formula & symmetry & case & method & remark & result & expt. \\
\hline
delafossite LaCuO2 & R-3m & (10-10) surface, 6.7 Å film & r²SCAN+D4 & - & calculated smallest direct gap 0.384 eV & - \\
WMoS$_{3}$Se & - & two-dimensional (2D) nanosheet & hybrid DFT (HSE06) & doubtful & electron affinity 4.13 eV & - \\
ZrTaS$_{2}$Se$_{2}$ & Pm & two-dimensional (2D) nanosheet, 1L & DFT (LDA) & doubtful & vacuum work function 5.40 eV & - \\
intermetallic Mn$_{2}$CoNi & P4/mmm & (110)-oriented surface, film thickness 4.0 Å & DFT-PBEsol & doubtful & D(E) averaged from about 0.2 eV below to about 0.2 eV above E$_{F}$ 1.219 states/eV per atom; near-E$_{F}$ spin polarization 25.33 % & - \\
ordered ZnSe$_{0.5}$Te$_{0.5}$ & P3m1 & (11$\bar{2}$0)-oriented surface, film thickness 8.2 Å & DFT (LDA) & - & valence band maximum below the vacuum level 5.67 eV & - \\
intermetallic CoNiCu & P3m1 & - & DFT-PBEsol & - & D(E) averaged from about 0.2 eV below to about 0.2 eV above E$_{F}$ 1.056 states/eV per atom; mean Fermi speed 3.010 10⁵ m/s; near-E$_{F}$ spin polarization -67.26 %; largest local spin magnetic moment μ$_{spin}$ 1.570 μ_B & - \\
yttrium fluoride YF$_{3}$ & Pm$\bar{3}$m & - & DFT-PBE & - & m$_{e}$* 0.56 m0 & - \\
1T-SnSe2 & P-3m1 & sheet, 1 layer & PBEsol+D3 & - & electron affinity 5.20 eV & SnSe2 (P-3m1): electron affinity 5.18 eV (n-type) \\